compound & space group & case & functional & remark & formation energy E$_{f}$ [eV] \\
\hline
Ba$_{2}$Ga$_{3}$Al$_{4}$Ge & P-4m2 & neutral Vac$_\text{Ga}$ defect (4-fold site), relative to the pure elements, supercell of 40 atoms & MACE-MPA-0 (machine-learned potential) & - & 0.8 \\
Cd$_{2}$SnO$_{4}$ & C2/m & neutral Cd$_\text{Sn}$ defect, relative to the pure elements, supercell of 28 atoms & BLYP & doubtful: it includes the strain energy of another functional's geometry & 3.7 \\